Computed values

compound	symmetry	functional	DOS(E_F) [per eV per atom]
trigonal Sc3MgZn8	P3m1	r2SCAN meta-GGA	0.51
Mg6Ga5N	R-3c	r2SCAN meta-GGA	0.23
rhombohedral Ca2InN	R-3m	r2SCAN meta-GGA	0.28
tetragonal Ta4FeGe	P4/mcc	r2SCAN meta-GGA	0.57